{"compound": "single Ge atom adsorbed on Ag(100)", "method": "r2SCAN+rVV10", "nearest-neighbour distance to Ag at the saddle point for the most facile hop [Å]": 2.45, "saddle-point height over the outermost atom of the clean surface, lowest-energy hopping path [Å]": 1.80, "Bader partial charge at the lowest-barrier hop's transition state [e]": 0.19, "magnitude of the Hirshfeld atomic spin population N↑ − N↓ of the adatom at the easiest hop's saddle point [μ_B]": 0.00}
{"compound": "single Mo atom adsorbed on a pseudomorphic Ag bilayer on Pt(111)", "method": "PBEsol", "remark": "the added element's arrangement is assumed", "d(ad–Ag), shortest, most stable site [Å]": 2.74, "height h at the preferred adsorption site, above the top atom of the clean surface [Å]": 2.16, "QTAIM (Bader) charge at the minimum-energy site [e]": 0.43, "absolute value of the Hirshfeld-projected spin moment on the adatom, most stable site [μ_B]": 4.31, "relative energy of the hcp site with respect to the fcc site [eV]": 0.014}